{"compound": "monoclinic Zn2CdMgO4", "space_group": "Pm", "method": "SevenNet-l3i5 (machine-learned potential)", "GH [GPa]": 33.93, "E_VRH [GPa]": 92.60}